Formula	Symmetry	Method	ħω_p (intraband, unscreened) [eV]	Minimum Drude plasma frequency over polarization directions [eV]	Lowest-energy plasmon [eV]	Absorptance averaged over the solar spectrum in the opaque limit [%]	Visible light transmittance of a 10 nm film [%]	Spectral extent of optical hyperbolicity [eV]
Y2TiIr2	C2/c	r2SCAN	2.39	2.13	13.40	45	27	0.00
LaPdGa3	I-4m2	r2SCAN	4.90	4.71	13.38	42	25	0.00